We ran r2SCAN on the complex formed by silicon incorporated on the boron sublattice and silicon incorporated on the boron sublattice in c-BN (net charge 0 e) (remark: such values missed their lab check, which had only other elements) and found that its initial-state EB(defective) − EB(pristine) for B 1s, averaged over 2 atoms 2.2 Å from the defect center is 0.34 eV, its initial-state EB(defective) − EB(pristine) for B 1s, averaged over 4 atoms 2.9 Å from the defect center is 0.10 eV and its defect-induced change in the 1s binding energy of one boron atom 3.4 Å from the center of the defect (initial-state model, relative to the perfect crystal) is 0.01 eV.